Relaxed structures from a DFT study of interstitial H near the interface of amorphous HfO2 on amorphous Al2O3

They can include metastable forms and reference structures, such as a clean host or a free molecule. Learned potentials proposed many of the starting structures, and made any amorphous part.

A periodic cell (Al52HHf40O158, charge -1), relaxed in r2SCAN:
251
Lattice="11 0 0 0 11 0 0 0 23.3476" pbc="T T T"
O 0.785 4.513 0.138
Hf 0.081 6.55 0.241
Hf 1.216 9.489 0.324
Hf 4.719 2.311 0.45
O 2.436 0.16 0.516
O 9.694 3.077 0.491
O 3.794 5.441 0.508
O 7.152 7.255 0.616
Hf 8.183 1.854 0.802
Hf 4.531 9.99 0.941
O 1.78 7.595 1.141
O 10.073 8.228 1.143
Hf 8.084 8.941 1.06
O 4.449 7.819 1.313
O 7.494 4.957 1.549
O 8.616 10.992 1.466
O 1.012 1.937 1.667
O 6.332 9.828 1.767
Hf 5.36 5.83 1.871
O 4.406 1.168 2.01
O 5.077 3.772 1.978
O 10.209 5.643 2.003
Hf 0.09 3.766 2.148
O 0.908 9.827 2.343
O 7.052 1.759 2.619
O 3.459 9.941 2.619
Hf 2.357 0.723 2.754
O 1.651 4.415 3.049
Hf 2.889 8.01 3.048
Hf 10.655 8.325 3.155
O 8.437 9.022 3.155
Hf 8.435 5.254 3.283
O 3.898 6.294 3.326
Hf 7.394 10.883 3.348
O 9.55 3.472 3.508
O 6.631 6.473 3.458
Hf 5.276 2.648 3.691
O 1.181 7.169 3.678
O 3.457 1.853 4.133
O 9.388 6.94 4.192
O 7.108 3.998 4.327
O 1.224 0.882 4.413
O 8.923 0.578 4.512
O 4.498 4.248 4.647
Hf 2.564 5.195 4.628
Hf 7.416 7.925 4.737
O 6.35 9.771 4.718
O 3.165 8.6 4.919
O 10.743 9.182 4.952
Hf 8.361 2.542 5.074
O 6.413 1.626 5.209
Hf 10.742 0.129 5.476
O 1.86 3.545 5.574
Hf 5.65 5.565 5.745
O 5.672 7.604 5.81
O 7.656 6.096 5.867
O 1.239 6.067 6.046
Hf 4.584 9.321 6.018
O 4.15 0.308 6.079
Hf 2.591 1.663 6.106
O 9.957 5.083 6.146
Hf 10.422 7.173 6.106
O 10.246 2.124 6.196
O 8.564 8.613 6.208
O 3.733 5.905 6.479
O 1.389 0.042 6.801
O 8.032 3.193 6.931
Hf 0.554 4.131 7.017
O 4.256 2.848 7.054
Hf 5.597 1.286 7.248
O 0.813 8.227 7.309
O 9.865 10.663 7.388
Hf 7.885 9.877 7.547
O 7.675 0.868 7.613
O 6.172 5.016 7.625
Hf 8.342 5.105 7.568
Hf 2.447 6.977 7.69
O 5.84 10.134 7.66
O 1.537 2.436 7.824
O 3.627 8.723 7.816
O 9.507 6.901 7.882
Hf 9.397 1.84 8.122
O 1.435 5.315 8.399
Hf 0.613 9.974 8.353
O 9.987 3.845 8.453
O 3.822 0.796 8.653
Hf 4.705 4.062 8.717
O 5.922 2.433 8.99
O 4 5.979 9.302
O 8.323 9.252 9.314
O 10.979 0.837 9.358
Hf 4.233 9.915 9.422
Hf 2.169 1.683 9.612
O 2.984 3.581 9.748
O 8.322 5.484 9.657
O 2.092 10.343 9.744
O 1.983 7.364 9.837
Hf 9.425 7.368 9.854
O 10.877 8.815 9.901
O 5.745 8.452 9.995
O 8.905 2.185 10.058
Hf 1.895 5.351 10.367
O 5.814 10.962 10.391
O 0.594 3.78 10.596
Hf 9.469 4.09 10.68
Hf 5.563 1.902 10.925
O 5.319 4.013 10.895
O 10.651 6.143 10.913
Hf 4.564 7.079 10.889
Hf 7.201 9.61 11.023
O 3.686 1.466 11.234
O 3.584 8.877 11.181
Hf 10.182 0.846 11.294
Hf 1.453 8.884 11.32
H 7.654 3.752 11.428
O 8.308 7.856 11.419
O 1.264 1.457 11.569
O 8.243 0.229 11.765
Al 6.454 4.684 12.032
O 3.111 6.068 11.957
O 6.191 6.436 12.02
O 10.954 10.125 12.088
O 10.155 2.606 12.291
Al 0.846 3.189 12.252
Al 2.7 1.179 12.721
O 6.442 1.96 12.741
O 9.202 4.952 12.65
Al 10.501 6.256 12.79
O 0.942 7.499 12.82
O 6.748 9.109 12.941
O 0.838 4.904 13.035
Al 7.47 7.409 12.968
O 2.105 10.379 13.172
O 2.241 2.891 13.345
Al 8.081 1.125 13.393
Al 2.426 6.641 13.519
O 4.185 0.599 13.642
O 9.756 0.545 13.795
O 6.714 4.476 13.791
O 9.036 7.094 13.825
Al 0.321 10.571 13.865
O 3.443 8.095 13.981
Al 8.456 4.29 14.117
Al 5.596 1.415 14.215
Al 3.529 9.947 14.251
O 8.564 2.584 14.395
O 4.45 5.674 14.434
O 6.946 0.316 14.562
Al 1.583 4.104 14.636
O 6.64 7.406 14.733
Al 6.763 9.526 14.698
O 0.899 1.15 14.793
Al 10.25 2.012 14.868
Al 4.792 7.351 14.938
Al 5.481 4.484 15.097
O 1.992 5.847 15.083
O 10.833 3.79 15.219
O 5.066 9.464 15.273
O 10.887 9.574 15.252
O 5.293 2.687 15.429
Al 8.39 7.287 15.607
O 8.236 9.164 15.639
O 8.517 5.141 15.716
O 3.048 10.791 15.77
Al 2.181 1.324 16.006
O 2.395 3.172 15.964
O 10.077 7.003 16.268
Al 9.357 10.391 16.346
O 9.811 1.194 16.384
Al 10.348 5.156 16.415
Al 0.098 8.404 16.547
O 4.259 7.206 16.634
O 5.902 4.858 16.843
Al 2.412 6.251 16.807
Al 4.354 10.245 16.945
Al 5.619 2.316 17.204
O 1.667 7.879 17.188
Al 7.686 4.812 17.321
O 0.848 5.413 17.325
O 7.335 2.877 17.384
O 7.458 7 17.354
O 5.4 0.618 17.451
O 8.059 0.024 17.575
Al 8.621 1.685 17.555
O 2.532 1.528 17.715
Al 5.69 7.51 17.659
O 10.36 9.651 17.651
Al 2.565 3.367 17.753
O 9.646 4.421 17.928
O 3.252 5.115 17.932
O 5.563 9.225 17.869
O 3.009 10.045 18.188
O 4.486 3.103 18.4
Al 4.969 4.926 18.433
Al 6.787 10.324 18.55
Al 2.16 8.643 18.692
O 1.203 3.493 18.944
Al 0.229 5.005 19
O 9.219 2.061 19.145
O 7.666 5.142 19.096
O 5.397 6.561 19.095
Al 2.732 0.489 19.221
Al 8.037 7.024 19.208
Al 10.72 10.351 19.233
O 7.608 8.907 19.392
O 0.898 0.604 19.533
O 9.741 6.975 19.508
Al 8.852 3.849 19.572
O 0.742 8.992 19.697
O 1.145 6.246 19.941
O 3.114 7.895 19.93
O 6.725 0.428 20.062
Al 1.034 2.264 20.191
O 5.373 4.441 20.246
O 2.791 1.968 20.273
Al 4.01 3.199 20.364
O 9.482 10.774 20.392
Al 8.292 1.272 20.502
O 10.3 4.25 20.535
Al 0.043 7.558 20.455
O 3.826 10.633 20.514
O 7.859 3.033 20.83
Al 2.73 6.29 20.752
Al 5.791 6.111 20.921
O 7.299 7.046 20.952
O 3.007 4.513 21.106
Al 7.285 8.787 21.123
Al 4.031 8.878 21.124
Al 5.317 0.32 21.245
O 5.104 2.25 21.404
Al 6.415 3.498 21.62
O 5.699 9.398 21.552
O 4.38 6.959 21.69
O 0.51 2.408 21.897
Al 9.56 10.645 22.14
O 0.114 8.092 22.172
O 8.488 1.026 22.299
Al 10.408 3.877 22.334
O 6.462 5.118 22.344
O 1.981 6.344 22.401
O 8.408 9.321 22.41
O 9.477 5.55 22.713
O 3.153 8.962 22.757
Al 2.536 4.563 22.88
O 0.095 10.959 22.896
O 5.187 0.422 23.03
O 2.853 2.801 23.225
Al 1.373 1.551 23.276
O 6.642 2.754 23.293
Al 7.805 5.74 23.307
Al 3.35 7.151 23.34

A periodic cell (Al52HHf40O158, charge -1), relaxed in r2SCAN:
251
Lattice="11 0 0 0 11 0 0 0 23.3476" pbc="T T T"
Al 7.777 5.755 0.022
Al 3.317 7.196 0.056
O 0.763 4.55 0.163
Hf 0.047 6.587 0.286
Hf 1.201 9.545 0.353
O 2.421 0.205 0.524
Hf 4.712 2.318 0.455
O 9.68 3.101 0.516
O 3.767 5.49 0.555
O 7.098 7.283 0.642
Hf 8.179 1.858 0.822
Hf 4.512 10.029 1.008
Hf 8.046 8.976 1.123
O 1.732 7.65 1.205
O 10.016 8.236 1.175
O 4.424 7.859 1.368
O 8.604 10.995 1.46
O 7.48 5.007 1.628
O 1.005 1.981 1.683
O 6.305 9.865 1.841
Hf 5.371 5.856 1.892
O 4.397 1.153 2.006
O 5.067 3.778 1.966
O 10.188 5.655 2.035
Hf 0.069 3.798 2.173
O 0.823 9.945 2.334
O 7.029 1.767 2.575
O 3.38 9.95 2.657
Hf 2.344 0.762 2.771
O 1.639 4.457 3.068
Hf 2.892 8.012 3.133
Hf 10.633 8.44 3.163
O 8.434 9.075 3.204
O 3.894 6.288 3.347
Hf 8.438 5.286 3.389
Hf 7.363 10.931 3.435
O 9.537 3.474 3.523
O 6.599 6.486 3.534
Hf 5.315 2.64 3.667
O 1.137 7.281 3.767
O 3.512 1.832 4.149
O 9.425 7.002 4.19
O 9.006 0.592 4.449
O 7.098 3.964 4.364
O 1.272 0.883 4.45
O 4.538 4.233 4.627
Hf 2.644 5.112 4.64
O 6.344 9.745 4.75
Hf 7.493 7.968 4.813
O 3.27 8.546 4.996
O 10.751 9.202 5.006
O 6.489 1.516 5.077
Hf 8.418 2.512 5.086
Hf 10.778 0.146 5.503
O 1.911 3.481 5.562
Hf 5.743 5.557 5.668
O 7.777 6.04 5.747
O 5.782 7.576 5.923
O 10.067 4.996 6.015
Hf 10.625 7.141 6.022
O 4.229 0.254 6.104
Hf 2.682 1.629 6.134
O 1.365 6.011 6.061
Hf 4.681 9.273 6.113
O 10.283 2.085 6.223
O 8.579 8.633 6.31
O 3.836 5.843 6.505
O 1.466 0.028 6.817
O 8.076 3.179 6.926
O 4.381 2.811 6.99
Hf 0.625 4.092 7.013
Hf 5.701 1.218 7.203
O 0.986 8.206 7.287
O 7.755 0.819 7.354
O 9.969 10.608 7.418
O 6.296 5.017 7.544
Hf 8.463 5.092 7.463
Hf 2.585 6.927 7.713
O 1.658 2.446 7.822
O 9.796 6.763 7.8
Hf 8.032 9.822 7.771
O 5.932 10.143 7.775
O 3.698 8.709 7.913
Hf 9.374 1.752 8.129
Hf 0.699 9.925 8.33
O 10.085 3.767 8.41
O 1.487 5.314 8.421
Hf 4.874 4.045 8.622
O 3.863 0.803 8.7
O 5.993 2.351 8.933
O 7.952 8.368 9.087
O 0.043 0.926 9.328
O 4.073 5.925 9.293
O 8.403 5.421 9.518
Hf 4.262 9.97 9.501
Hf 2.158 1.693 9.645
O 3.179 3.539 9.705
Hf 9.471 7.223 9.786
O 2.097 10.348 9.78
O 8.684 10.619 9.835
O 10.948 8.699 9.861
O 8.716 2.25 9.971
O 2.175 7.298 9.973
O 5.682 8.473 10.059
Hf 2.096 5.204 10.328
Hf 9.567 3.998 10.518
O 0.779 3.662 10.557
O 5.874 10.941 10.56
O 5.623 4.02 10.775
Hf 7.318 9.461 10.827
Hf 5.56 1.9 10.87
Hf 4.473 7.125 10.89
O 10.632 5.955 10.976
Hf 10.053 0.692 11.141
O 3.667 1.503 11.25
Hf 1.456 8.873 11.342
O 3.559 8.942 11.28
O 8.537 7.865 11.497
O 1.211 1.359 11.603
H 8.198 0.521 11.955
Al 6.53 4.79 12.036
O 3.184 5.912 12.033
O 6.168 6.544 12.001
O 10.057 2.557 12.065
O 8.265 4.467 12.057
O 10.864 10.084 12.122
Al 0.769 3.055 12.234
Al 2.686 1.182 12.716
O 6.461 2.124 12.686
Al 10.735 6.231 12.74
O 1.096 7.416 12.828
Al 7.546 7.391 12.932
O 6.99 9.175 12.905
O 0.542 4.683 13.103
O 2.07 10.439 13.222
O 2.186 2.875 13.345
Al 8.146 1.455 13.378
O 4.209 0.655 13.638
O 9.086 6.345 13.57
Al 2.732 6.615 13.635
O 9.733 0.69 13.812
O 6.578 4.626 13.841
Al 0.276 10.679 13.865
Al 8.367 4.602 13.975
O 3.516 8.202 14.003
Al 5.596 1.561 14.164
Al 3.551 10.021 14.243
O 8.661 2.883 14.345
O 7.007 0.532 14.52
O 4.367 5.896 14.491
Al 6.862 9.752 14.583
Al 1.496 4.063 14.656
O 6.768 7.355 14.692
O 0.848 1.206 14.888
Al 10.219 2.122 14.974
Al 4.908 7.571 14.998
Al 5.382 4.633 15.115
O 1.921 5.821 15.056
O 5.196 9.524 15.227
O 10.827 9.644 15.231
O 5.22 2.825 15.372
O 10.846 3.804 15.41
O 8.219 9.215 15.607
O 8.412 5.232 15.804
O 3.058 10.803 15.774
Al 8.2 7.342 15.874
Al 2.186 1.344 16.031
O 2.413 3.197 15.972
O 9.969 7.097 16.221
Al 9.326 10.442 16.339
O 9.681 1.24 16.398
Al 10.234 5.199 16.445
Al 0.047 8.468 16.518
O 4.326 7.396 16.667
Al 2.245 6.262 16.793
O 5.845 4.908 16.872
Al 4.343 10.321 16.988
Al 5.501 2.427 17.144
O 1.625 7.934 17.152
O 5.274 0.758 17.317
Al 7.628 4.684 17.332
O 7.244 2.871 17.375
O 0.708 5.534 17.37
O 7.358 7.202 17.478
O 8.002 0.002 17.607
Al 8.508 1.675 17.594
O 10.331 9.71 17.645
O 2.468 1.561 17.744
Al 2.533 3.4 17.768
Al 5.619 7.655 17.807
O 3.186 5.197 17.87
O 9.579 4.399 17.95
O 5.53 9.373 18.02
O 2.963 10.087 18.206
O 4.401 3.192 18.408
Al 4.892 5.011 18.443
Al 2.12 8.672 18.689
Al 6.873 10.279 18.702
O 1.17 3.568 18.953
Al 0.156 5.072 19.046
O 7.611 5.16 19.071
O 9.14 2.076 19.159
O 5.312 6.613 19.168
Al 10.688 10.394 19.245
Al 2.688 0.527 19.25
Al 8.012 7.005 19.267
O 9.732 6.907 19.519
O 7.659 8.894 19.509
O 0.857 0.651 19.566
Al 8.814 3.871 19.597
O 0.681 9.006 19.68
O 1.121 6.277 19.986
O 3.06 7.947 19.96
O 6.704 0.463 20.093
Al 1.003 2.327 20.204
O 2.757 2.02 20.283
O 5.351 4.47 20.271
Al 3.977 3.245 20.397
O 9.449 10.797 20.409
Al 8.267 1.306 20.547
Al 0.007 7.581 20.479
O 3.779 10.674 20.549
O 10.262 4.263 20.559
Al 2.694 6.345 20.808
O 7.831 3.072 20.863
Al 5.729 6.123 20.987
O 7.266 7.014 20.993
O 2.986 4.566 21.141
Al 7.256 8.749 21.221
Al 3.985 8.918 21.158
Al 5.286 0.34 21.265
O 5.071 2.276 21.427
O 5.671 9.409 21.531
Al 6.387 3.525 21.657
O 4.334 7 21.731
O 0.496 2.454 21.917
O 0.068 8.121 22.189
Al 9.535 10.649 22.162
O 8.474 1.041 22.316
Al 10.385 3.911 22.369
O 6.408 5.134 22.415
O 1.951 6.394 22.456
O 8.379 9.331 22.46
O 9.443 5.576 22.747
O 3.133 8.997 22.802
Al 2.519 4.607 22.925
O 0.079 10.986 22.89
O 5.181 0.418 23.044
O 2.846 2.842 23.244
Al 1.364 1.6 23.292
O 6.636 2.76 23.304

A periodic cell (Al52HHf40O158, charge -1), relaxed in r2SCAN:
251
Lattice="11 0 0 0 11 0 0 0 23.3476" pbc="T T T"
Al 7.797 5.767 0.01
Al 3.324 7.186 0.024
O 0.773 4.542 0.153
Hf 0.06 6.578 0.261
Hf 1.207 9.525 0.34
Hf 4.711 2.327 0.449
O 2.435 0.192 0.525
O 9.689 3.103 0.514
O 3.771 5.473 0.526
O 7.127 7.282 0.656
Hf 8.183 1.869 0.829
Hf 4.524 10.018 0.976
Hf 8.07 8.978 1.105
O 1.756 7.628 1.172
O 10.043 8.236 1.159
O 4.436 7.845 1.333
O 8.604 0.002 1.474
O 7.494 4.983 1.597
O 1.006 1.961 1.676
O 6.312 9.853 1.83
Hf 5.368 5.841 1.857
O 4.414 1.164 2.007
O 5.072 3.776 1.964
O 10.202 5.654 2.018
Hf 0.085 3.788 2.153
O 0.867 9.883 2.341
O 7.059 1.774 2.609
O 3.426 9.942 2.642
Hf 2.353 0.738 2.755
O 1.656 4.432 3.041
Hf 2.9 7.999 3.076
Hf 10.661 8.357 3.154
O 8.433 9.049 3.184
Hf 8.436 5.26 3.347
O 3.906 6.279 3.32
Hf 7.359 10.907 3.415
O 9.545 3.471 3.512
O 6.598 6.459 3.495
Hf 5.295 2.631 3.664
O 1.173 7.201 3.702
O 3.484 1.832 4.13
O 9.414 6.959 4.17
O 7.086 3.955 4.337
O 1.258 0.853 4.427
O 8.978 0.556 4.471
O 4.51 4.223 4.615
Hf 2.609 5.146 4.622
Hf 7.455 7.921 4.74
O 6.382 9.737 4.788
Hf 8.39 2.499 5.034
O 3.212 8.521 4.956
O 10.76 9.158 4.979
O 6.468 1.509 5.095
Hf 10.776 0.103 5.479
O 1.901 3.487 5.542
Hf 5.707 5.535 5.658
O 7.74 6.023 5.75
O 5.755 7.564 5.876
O 4.19 0.22 6.027
O 1.302 6.012 6.045
Hf 2.654 1.612 6.102
O 10.026 5.034 6.078
Hf 10.503 7.135 6.075
Hf 4.611 9.239 6.082
O 10.293 2.083 6.167
O 8.597 8.543 6.233
O 3.798 5.858 6.462
O 1.422 10.992 6.804
O 8.068 3.133 6.893
O 4.335 2.771 6.973
Hf 0.608 4.069 6.986
Hf 5.622 1.193 7.196
O 0.894 8.165 7.295
O 9.891 10.595 7.396
O 7.704 0.786 7.477
O 6.259 4.975 7.527
Hf 8.417 5.066 7.483
Hf 7.909 9.796 7.558
Hf 2.513 6.897 7.688
O 5.864 10.071 7.718
O 1.626 2.409 7.803
O 9.612 6.845 7.855
O 3.666 8.652 7.88
Hf 9.396 1.771 8.055
Hf 0.662 9.89 8.328
O 10.033 3.774 8.396
O 1.509 5.222 8.379
O 3.826 0.69 8.564
Hf 4.855 4.031 8.658
O 5.915 2.281 8.931
O 0.044 0.802 9.278
O 4.027 5.909 9.276
O 8.331 9.135 9.322
O 8.362 5.436 9.53
Hf 4.3 9.893 9.481
Hf 2.246 1.594 9.568
O 2.114 10.265 9.748
O 3.141 3.481 9.751
O 8.854 2.115 9.949
O 1.981 7.234 9.875
Hf 9.397 7.282 9.862
O 10.893 8.747 9.911
O 5.781 8.399 10.019
Hf 2.071 5.202 10.316
O 5.883 10.939 10.494
O 0.646 3.775 10.592
Hf 9.467 3.984 10.551
O 5.734 4.094 10.567
Hf 5.614 1.952 10.917
Hf 4.626 7.007 10.878
O 10.5 6.035 11.019
O 3.719 1.307 11.138
Hf 7.262 9.558 11.069
Hf 10.303 0.688 11.172
O 3.603 8.791 11.187
Hf 1.502 8.781 11.296
O 1.301 1.421 11.526
O 8.313 7.77 11.484
O 8.476 0.018 11.734
H 7.289 1.91 11.97
O 3.178 5.939 11.988
O 10.09 2.481 12.126
O 8.165 4.349 12.09
O 6.099 6.354 12.108
O 0.06 10.074 12.147
Al 0.786 3.091 12.227
Al 6.346 4.509 12.227
Al 2.776 1.194 12.669
O 5.428 2.931 12.746
Al 10.733 6.237 12.776
O 1.117 7.398 12.834
Al 7.448 7.235 12.992
O 6.794 9.041 12.987
O 0.543 4.692 13.109
Al 8.326 1.359 13.189
O 2.194 2.873 13.326
O 2.16 10.498 13.264
O 4.277 0.67 13.61
O 9.081 6.302 13.57
Al 2.773 6.628 13.626
O 9.803 0.615 13.877
Al 0.383 10.659 13.911
Al 8.412 4.548 14.024
O 6.67 4.681 14.038
O 3.568 8.228 14.003
Al 5.516 1.795 14.095
O 6.932 0.662 14.204
O 8.687 2.804 14.295
Al 3.623 10.068 14.263
O 4.382 5.886 14.491
Al 6.832 9.887 14.55
Al 1.51 4.077 14.655
O 6.775 7.29 14.77
O 0.886 1.211 14.925
Al 10.243 2.102 14.979
O 1.946 5.838 15.043
Al 4.937 7.568 15.004
Al 5.389 4.644 15.199
O 5.229 9.568 15.28
O 10.889 9.626 15.257
O 10.86 3.8 15.405
O 5.214 2.825 15.522
O 8.207 9.307 15.541
O 3.151 10.883 15.79
O 8.492 5.171 15.854
Al 8.201 7.421 15.895
Al 2.229 1.385 16.035
O 2.432 3.228 15.972
O 9.958 7.123 16.233
Al 9.369 10.467 16.322
O 9.733 1.26 16.434
Al 10.26 5.196 16.46
Al 0.064 8.461 16.549
O 4.306 7.377 16.66
Al 2.31 6.285 16.78
O 5.877 4.961 16.929
Al 4.366 10.335 17.02
Al 5.547 2.383 17.242
O 1.645 7.94 17.165
O 0.757 5.544 17.347
O 7.277 2.886 17.432
Al 7.647 4.703 17.353
O 5.383 0.703 17.518
O 7.369 7.247 17.486
O 8.018 0.029 17.589
Al 8.556 1.693 17.62
O 2.546 1.59 17.746
O 10.329 9.71 17.651
Al 2.572 3.425 17.764
Al 5.612 7.636 17.8
O 3.223 5.2 17.879
O 9.661 4.42 18.008
O 5.499 9.338 18.031
O 2.959 10.108 18.199
O 4.435 3.195 18.451
Al 4.923 5.012 18.479
Al 6.798 10.367 18.646
Al 2.134 8.689 18.692
O 1.219 3.569 18.952
Al 0.207 5.057 19.022
O 7.656 5.199 19.082
O 9.175 2.098 19.188
O 5.322 6.621 19.183
Al 10.697 10.41 19.24
Al 2.704 0.543 19.251
Al 8.012 7.074 19.267
O 0.869 0.674 19.532
O 9.718 7.01 19.538
O 7.61 8.966 19.489
Al 8.852 3.905 19.618
O 0.709 9.039 19.69
O 1.126 6.3 19.959
O 3.078 7.955 19.953
O 6.717 0.494 20.115
Al 1.015 2.334 20.202
O 2.767 2.015 20.31
O 5.377 4.482 20.29
Al 3.992 3.244 20.397
O 9.472 10.818 20.416
Al 0.024 7.611 20.473
O 3.803 10.68 20.538
Al 8.284 1.326 20.559
O 10.313 4.28 20.569
Al 2.702 6.348 20.782
O 7.865 3.104 20.889
Al 5.749 6.147 20.99
O 7.268 7.064 20.995
O 2.994 4.569 21.117
Al 7.258 8.805 21.198
Al 3.999 8.928 21.15
Al 5.299 0.357 21.271
O 5.085 2.293 21.438
O 5.67 9.428 21.578
Al 6.404 3.543 21.663
O 4.34 7.005 21.725
O 0.497 2.441 21.914
O 0.1 8.137 22.189
Al 9.552 10.665 22.162
O 8.488 1.052 22.329
Al 10.397 3.903 22.363
O 6.42 5.157 22.42
O 1.953 6.381 22.428
O 8.395 9.348 22.45
O 9.456 5.579 22.733
O 3.132 8.997 22.785
Al 2.521 4.596 22.898
O 0.093 10.992 22.903
O 5.19 0.438 23.049
O 2.843 2.834 23.233
Al 1.365 1.58 23.284
O 6.641 2.771 23.313
